{"formula": "SnSe3", "sg": "P21/m", "case": "(100) surface, 11.1 Å film", "xc": "HSEsol", "IP [eV]": 4.99}
{"formula": "La2PtSe(11-20) slab", "sg": "No. 194", "case": "6.2-Å-thick slab", "xc": "vdW-DF2", "IP [eV]": 3.41}
{"formula": "LiAuS2(100) slab", "sg": "No. 12", "case": "6.7-Å-thick slab", "xc": "BLYP", "IP [eV]": 5.82}
{"formula": "MgPb4Se5(100) slab", "sg": "No. 12", "case": "12.2-Å-thick slab", "xc": "HSE06 hybrid DFT", "IP [eV]": 4.69}